Simulation summary

K3Bi3NpS8 (potassium bismuth neptunium sulfide) in R-3m was studied in HSE06, where its computed bandgap energy equals 2.35 eV.
PrPmO2(O2) in Cm was studied in r²SCAN shifted to the HSE06 gap, where its RI at 589 nm (42° from the c axis) equals 1.95, its refractive index n_b at 589 nm equals 1.96 and its refractive index n at 35° from [100] (λ = 589 nm) equals 2.06.
Within r2SCAN, La2Rh3Au4 intermetallic in Fmmm (remark: elastically unstable) is found to have a volumetric mass density of 13 g/cc.
Within r2SCAN, Ba2Au6InSi (barium gold indium silicide) in R-3m is found to have a reflectivity for light of wavelength 450 nm of 48 %, a reflectivity for light of wavelength 550 nm of 58 %, a reflectivity for light of wavelength 633 nm of 62 % and a reflectivity for light of wavelength 650 nm of 63 %.
Ba2RhCuGa6 in R-3m was studied in r2SCAN, where its ε_2^inter(3 eV) equals 13 and its ε_2^inter(5 eV) equals 5.8.
Within r²SCAN+rVV10, antimony-121 Mössbauer spectra of Sr6Bi2SbN in P21/c is found to have an antimony isomer shift referenced to InSb of 1.28 mm/s, an eQV_zz(Sb) of -2.72 mm/s, an EFG V_zz (Sb) of 6.20 ×10²¹ V/m² and a quadrupole asymmetry parameter for antimony of 0.85.
ScPd2Ga2Sn in P-3m1 was studied in r2SCAN, where its ε_2^inter(0.5 eV) equals 65, its ε_2^inter(0.75 eV) equals 43, its ε_2^inter(1 eV) equals 32, its ε_2^inter(1.25 eV) equals 31, its ε_2^inter(1.5 eV) equals 27 and its ε_2^inter(2 eV) equals 17.
Rb3PtH5 (rubidium platinum hydride) in P4/mbm was studied in r2SCAN, where its linear pressure coefficient of E_g equals -79.5 meV/GPa, its computed volume deformation potential of the band gap a_V equals 1.32 eV, its computed volume deformation potential of the minimum direct band gap equals 0.94 eV and its bulk modulus of elasticity equals 16.6 GPa.
Within r2SCAN, La2Ni5Zn5 in Pmmm is found to have a PDOS(E_F) of lanthanum 5d orbitals per eV per atom of La of 1.04, a PDOS(E_F) of lanthanum 4f orbitals per eV per atom of La of 0.083, a PDOS(E_F) of nickel 3d orbitals per eV per atom of Ni of 0.58 and a PDOS(E_F) of zinc 3d orbitals per eV per atom of Zn of 0.016.
GaVO4 (gallium vanadium oxide) in Pnc2 was studied in r2SCAN, where its bulk elastic modulus equals 199 GPa.
Ba2Pt6GaAs (barium platinum gallium arsenide) in R-3m was studied in r2SCAN, where its ħω_p equals 2.28 eV, its Fermi velocity v_F (rms) equals 3.09 ×10⁵ m/s, its product of resistivity and mean free path equals 37.1 ×10⁻¹⁶ Ω m², its smallest principal plasma frequency equals 1.21 eV, its largest principal plasma frequency equals 2.65 eV and its figure of merit ρλ along the optimal transport axis equals 27.6 ×10⁻¹⁶ Ω m².
Within r2SCAN, FePt2Au intermetallic in R-3m is found to have a mean atoms-in-molecules (AIM) charge on Fe of 0.75 e, a mean atoms-in-molecules (AIM) charge on Pt of -0.37 e and a mean atoms-in-molecules (AIM) charge on Au of -0.02 e.
Within r²SCAN+rVV10, Nb3VSe8 in R-3m is found to have an EFG V_zz (Nb) of -7.39 ×10²¹ V/m², a quadrupole asymmetry parameter for niobium of 0.06, an abs(C_Q) for Nb of 57.2 MHz, a frequency of the uppermost Nb NQR line of 9.53 MHz, an EFG V_zz (V) of -3.64 ×10²¹ V/m² and a quadrupole asymmetry parameter for vanadium of 0.14.
Pd2SnGe (palladium tin germanide) in P21/m was studied in r2SCAN, where its electronic DOS at the Fermi energy equals 0.30 per eV per atom.
LaSbSe in Imm2 was studied in r²SCAN+rVV10, where its number of electrons in occupied 5d states per La atom equals 1.9, its number of electrons in occupied 4f states per La atom equals 0.2, its occupied La 4f band centre relative to E_F equals -1.84 eV, its number of electrons in occupied 5s states per Sb atom equals 1.6, its occupied Sb 5s band centre relative to E_F equals -9.08 eV and its number of electrons in occupied 5p states per Sb atom equals 3.3.
Within r2SCAN, RhAuSn4 intermetallic in Pbam is found to have an unscreened Drude ħω_p of 3.87 eV, a smallest eigenvalue of the unscreened plasma frequency tensor of 3.80 eV, a first (lowest) plasmon energy of 14.29 eV, a localised surface plasmon Q factor (−ε_1/ε_2) for 633 nm light of 0.11, an absorptance averaged over the solar spectrum in the opaque limit of 35 % and a light transmittance τ_v of a 10 nm layer of 14 %.
Within r2SCAN, Pd4CuAl3 in P4/mmm is found to have a small-sphere absorption in water over the 400–700 nm range of 33 μm²/μm³ and a small-sphere absorption in water over the 700–1350 nm range of 4.0 μm²/μm³.
FePtSbO6 in P-31c was studied in r²SCAN+U, where its EFG V_zz (Fe) equals -0.24 ×10²¹ V/m², its quadrupole asymmetry parameter for iron equals 0.00, its EFG V_zz (Sb) equals 5.93 ×10²¹ V/m², its quadrupole asymmetry parameter for antimony equals 0.00, its abs(C_Q) for Sb equals 77.9 MHz and its frequency of the uppermost Sb NQR line equals 23.4 MHz.
Y2ScNi intermetallic in Pnma was studied in r2SCAN, where its nearest-neighbour Sc–Ni distance equals 2.56 Å and its nearest-neighbour Y–Ni distance equals 2.79 Å.
Within r2SCAN, Na2PtCl2F4 in C2/m is found to have a mean atoms-in-molecules (AIM) charge on Na of 0.92 e, a mean atoms-in-molecules (AIM) charge on Pt of 1.69 e, a mean atoms-in-molecules (AIM) charge on Cl of -0.47 e and a mean atoms-in-molecules (AIM) charge on F of -0.65 e.
Within r2SCAN, TaCoGa2 intermetallic in P4/mmm is found to have an electronic DOS at the Fermi energy of 0.34 per eV per atom.
Within r2SCAN, Cs2OsF6 in I4/mmm is found to have a spacing between the uppermost valence band and the next one of like spin of 0.62 eV.
Within r2SCAN, ScHfNi2 intermetallic in Fm-3m is found to have an ε_2^inter(3 eV) of 12 and an ε_2^inter(5 eV) of 13.
Within r²SCAN+U+rVV10, K3CuCl5 (potassium copper chloride) in I422 is found to have a nearest-neighbour Cu–Cl distance of 2.23 Å and a nearest-neighbour K–Cl distance of 3.09 Å.
Within r2SCAN, BaY2GeN4 in Cmcm is found to have a density-of-states mass of conduction electrons of 0.52 m_e, an effective density of states in the conduction band at 300 K of 9.5e+18 cm^-3, a gap to the next-higher conduction band of 0.15 eV, a m_h* of 1.4 m_e, a DOS effective mass m*_DOS (holes) of 6.5 m_e and an effective density of states in the valence band at 300 K of 4.1e+20 cm^-3.
Tl2IrBr2Cl4 in C2/m was studied in r²SCAN+rVV10, where its occupied Br 4p band centre relative to E_F equals -2.37 eV, its number of electrons in occupied 3p states per Cl atom equals 5.3 and its occupied Cl 3p band centre relative to E_F equals -2.80 eV.
Ti5NiPd4 intermetallic in P4/mmm was studied in r2SCAN, where its average Bader volume of Ti equals 10.7 Å³, its average Bader volume of Ni equals 16.7 Å³ and its average Bader volume of Pd equals 20.0 Å³.
Within r2SCAN, Cs2EuV4O12 in P4/mmm is found to have a formation energy per atom of -2.70 eV/atom.
V6Mn5Co intermetallic in Immm was studied in r2SCAN, where its atomic volume equals 12.8 A^3/atom.
Ba3Bi intermetallic in P21/m was studied in r²SCAN+rVV10, where its bulk resistivity times mean free path along the axis where the product is largest equals 342 ×10⁻¹⁶ Ω m² and its current spin polarisation P equals -24 %.
Within r²SCAN+rVV10, C3H6NO5PZn in P21/c is found to have a formation energy per atom of -1.00 eV/atom.
Within r2SCAN, SrZr3N4 (strontium zirconium nitride) in R-3m is found to have an ε_2^inter(3 eV) of 2.0 and an ε_2^inter(5 eV) of 4.9.